crystal; space group; case; theory; remark; isotropic ²⁹Si hyperfine coupling a [MHz]; axial ²⁹Si hyperfine coupling b (A∥ = a + 2b) [MHz]
β-Si3N4; P63/m; interstitial Fe, charge +2, spin 2, about Ci symmetry, nucleus: Si with 4 N at 1.70 to 1.77 Å, 2.83 Å from the atom with the most spin, mean of 2 alike, the lower in isotropic coupling's size of 2 such; r2SCAN on HSE06 geometries; the isotropic part lacks core polarization; 0.34; -0.63